Simulation summary

Formula & System & Functional & Remark & Thermochemical threshold E$_{th}$(0 K) [eV] \\
\hline
gas-phase electron-impact dissociative ionization TaCl$_{5}$(AsH$_{3}$) + e⁻ → AsH$_{3}$⁺ + TaCl$_{5}$ + 2e⁻ & - & PBE0-D3(BJ)//ωB97X-D3(BJ) & not checked against measurements & 10.23 \\
the gas-phase ion-pair formation e⁻ + OsOF2 → OsOF⁺ + F⁻ + e⁻ & - & B2GP-PLYP-D3(BJ)//ωB97X-D3(BJ) & not checked against measurements; a ground state's spin is unsure & 10.92 \\
gas-phase ion-pair formation e⁻ + ZnCl2(NCMe) → ZnCl2⁻ + MeCN⁺ + e⁻ & NCMe: acetonitrile & B2GP-PLYP-D3(BJ)//ωB97X-D3(BJ) & not checked against measurements & 11.63 \\
the gas-phase ion-pair formation e⁻ + Sc(vinyl)Cl2 → ScCl2⁺ + C2H3⁻ + e⁻ & - & r2SCAN-D4//ωB97X-D3(BJ) & not checked against measurements & 9.93 \\
gas-phase dissociative electron attachment e⁻ + IrMeCl2 → IrCl2 + CH3⁻ & - & B2GP-PLYP-D3(BJ)//ωB97X-D3(BJ) & not checked against measurements & 2.43 \\
dissociative electron attachment to gas-phase MoF$_{4}$Cl yielding MoF$_{4}$⁻ + Cl & - & CCSD(T)//ωB97X-D3(BJ) & not checked against measurements; some of this molecule's thresholds have a large triples correction & 0.11 \\
ion-pair production in the gas phase (e + IrO$_{2}$F → IrO$_{2}$⁺ + F⁻ + e) & - & PBE0-D3(BJ)//ωB97X-D3(BJ) & not checked against measurements & 11.35 \\
dissociative electron attachment to gas-phase MoO$_{2}$H$_{2}$ yielding MoO$_{2}$H⁻ + H & - & ωB97M-V//ωB97X-D3(BJ) & not checked against measurements & 0.65 \\
the gas-phase dissociative ionization e⁻ + Si(CF3)Cl3 → Si(CF3)Cl2⁺ + Cl + 2 e⁻ & - & B2GP-PLYP-D3(BJ)//ωB97X-D3(BJ) & not checked against measurements & 12.89 \\
the gas-phase ion-pair formation e⁻ + CFBrI2 → CFI2⁺ + Br⁻ + e⁻ & - & ωB97M-V//ωB97X-D3(BJ) & not checked against measurements & 6.85 \\
fragmentation of gaseous Si(SH)$_{4}$ into Si(SH)$_{3}$ and SH⁻ upon electron capture & - & B2GP-PLYP-D3(BJ)//ωB97X-D3(BJ) & not checked against measurements & 1.45 \\
the gas-phase dissociative electron attachment e⁻ + SiCl3(OSiH3) → SiCl2(OSiH3)⁻ + Cl & - & ωB97M-V//ωB97X-D3(BJ) & not checked against measurements & 2.09 \\
gas-phase dissociative ionization e⁻ + InCl2(dmp) → InCl2⁺ + dmp + 2 e⁻ & dmp: 3-dimethylaminopropyl & ωB97M-V//ωB97X-D3(BJ) & not checked against measurements & 11.68 \\
electron-impact ion-pair formation from gas-phase Si(OSiH$_{3}$) giving Si⁺ + SiH$_{3}$O⁻ & - & CCSD(T)//ωB97X-D3(BJ) & not checked against measurements & 10.08 \\
Cl⁻ production by DEA to gas-phase WCl$_{4}$ with WCl$_{3}$ as the neutral fragment & - & CCSD(T)//ωB97X-D3(BJ) & not checked against measurements & 0.21 \\
the gas-phase ion-pair formation e⁻ + Ga(SiCl3)Cl2 → GaCl2⁻ + SiCl3⁺ + e⁻ & - & PBE0-D3(BJ)//ωB97X-D3(BJ) & not checked against measurements & 7.73 \\
the gas-phase ion-pair formation e⁻ + IrOF2 → IrOF⁺ + F⁻ + e⁻ & - & B2GP-PLYP-D3(BJ)//ωB97X-D3(BJ) & not checked against measurements; spin-contaminated & 10.54 \\
gas-phase dissociative electron attachment e⁻ + RuMe2 → RuMe⁻ + CH3 & - & B2GP-PLYP-D3(BJ)//ωB97X-D3(BJ) & not checked against measurements & 1.70 \\
gas-phase reaction e + GaF$_{2}$Br → GaF$_{2}$ + Br⁺ + 2e & - & CCSD(T)//ωB97X-D3(BJ) & not checked against measurements & 15.28 \\
the gas-phase ion-pair formation e⁻ + SH(OEt) → SH⁻ + OEt⁺ (rearranged) + e⁻ & - & PBE0-D3(BJ)//ωB97X-D3(BJ) & not checked against measurements & 6.61 \\
the gas-phase dissociative electron attachment e⁻ + RhCp(CO)(CNMe) → Rh(CO)(CNMe) + Cp⁻ & CNMe: methyl isocyanide & ωB97M-V//ωB97X-D3(BJ) & not checked against measurements & 1.60 \\
gas-phase dissociative ionization e⁻ + ZrCl(OMe)2 → Zr(OMe)2⁺ + Cl + 2 e⁻ & - & PBE0-D3(BJ)//ωB97X-D3(BJ) & not checked against measurements & 11.15 \\
ion-pair production in the gas phase (e + SO$_{2}$Cl → SOCl⁺ + O⁻ + e) & - & CCSD(T)//ωB97X-D3(BJ) & not checked against measurements & 11.65 \\
the gas-phase dissociative electron attachment e⁻ + AuI → Au⁻ + I & - & CCSD(T)//ωB97X-D3(BJ) & not checked against measurements; includes a large, rough spin-orbit shift & 0.03 \\